DFT results

Compound; Symmetry; Case; Theory; Result
cubic cadmium monosulfide; F4̄3m; Ru_Cd defect; DD-RSH-CAM; "distance from the Ru atom to its nearest neighbour, S (charge +2) 2.23 Å; displacement of the Ru atom from the lattice site (charge +2) 0.03 Å; distance from the Ru atom to its nearest neighbour, S (charge +1) 2.29 Å; displacement of the Ru atom from the lattice site (charge +1) 0.10 Å; distance from the Ru atom to its nearest neighbour, S (charge 0) 2.49 Å; displacement of the Ru atom from the lattice site (charge 0) 0.02 Å"
molybdenite (moly disulfide); P6₃/mmc; Ruᵢ defect; DD-RSH-CAM; "distance from the Ru atom to its nearest neighbour, S (charge +2) 2.39 Å; distance from the Ru atom to its nearest neighbour, S (charge +1) 2.24 Å; distance from the Ru atom to its nearest neighbour, S (charge 0) 2.21 Å; distance from the Ru atom to its nearest neighbour, S (charge -1) 2.18 Å; distance from the Ru atom to its nearest neighbour, S (charge -2) 2.17 Å"